DFT results

| crystal | space group | method | remark | result | experiment |
|---|---|---|---|---|---|
| cubic SrF2 | Fm-3m | revPBE | - | TO phonon at Γ 176 cm⁻¹ | zone-centre TO phonon 217 cm⁻¹ (fluorite) |
| pyrochlore Y$_2$Ti$_2$O$_7$ | - | RPBE | the highest polar mode's | TO phonon at Γ 506 cm⁻¹ | - |
| diamond cubic Sn | - | r²SCANh | - | TO phonon at Γ 195 cm⁻¹; LO phonon at Γ 195 cm⁻¹ | zone-centre TO phonon 200 cm⁻¹ (diamond, k = 0), zone-centre LO phonon 6 THz (α (diamond type)) |
| scheelite CaWO$_4$ | - | HSEsol | the highest polar mode's | TO phonon at Γ 813 cm⁻¹ | - |
| xenotime TmPO$_4$ | - | BLYP | the highest polar mode's | TO phonon at Γ 994 cm⁻¹ | - |
| rock-salt PbSe | - | HSE06+D3 | - | TO phonon at Γ 57.2 cm⁻¹ | zone-centre TO phonon 44 cm⁻¹ (300 K) |
| CdO | Fm-3m | revTPSS | - | TO phonon at Γ 268 cm⁻¹ | zone-centre TO phonon 270 cm⁻¹ (cubic) |
| B1 BaO | - | optB88-vdW | - | TO phonon at Γ 108 cm⁻¹ | zone-centre TO phonon 146 cm⁻¹ |
| InP | - | HSE06 | - | TO phonon at Γ 300 cm⁻¹ | zone-centre TO phonon 307 cm⁻¹ (zincblende, 298 K) |
| rock-salt MgS | Fm-3m | r²SCAN+rVV10 | - | TO phonon at Γ 244 cm⁻¹ | zone-centre TO phonon 251 cm⁻¹ (NaCl type) |
| AlSb | - | vdW-DF-cx | - | TO phonon at Γ 311 cm⁻¹ | zone-centre TO phonon 318.8 cm⁻¹ (Raman) |
| zinc-blende InAs | F-43m | PET-OMAD, harmonic, on a structure that the potential relaxed and DFT didn't | - | TO phonon at Γ 209 cm⁻¹ | zone-centre TO phonon 220 cm⁻¹ (298 K, X-ray thermal diffuse scattering) |
| rock-salt SrSe | Fm$\bar{3}$m, cubic | r²SCAN+D3 | - | TO phonon at Γ 140 cm⁻¹ | zone-centre TO phonon 141 cm⁻¹ |
| chalcopyrite CuInS$_2$ | I$\bar{4}$2d, tetragonal | r²SCAN+D3 | the highest polar mode's | TO phonon at Γ 326 cm⁻¹ | - |
| cubic Nd$_2$Zr$_2$O$_7$ | Fd$\bar{3}$m, cubic | HSEsol | the highest polar mode's | TO phonon at Γ 514 cm⁻¹ | - |
| tetragonal ErPO$_4$ | I4$_1$/amd, tetragonal | RPBE | the highest polar mode's | TO phonon at Γ 996 cm⁻¹ | - |